Simulation summary

[PBE+U] Mn2Ni3O8 (space group C2/m): volume = 10 Å³ per atom
[LDA] FeSe (space group Pnma): density of states within about 0.2 eV of the Fermi level = 0.872 states/eV per atom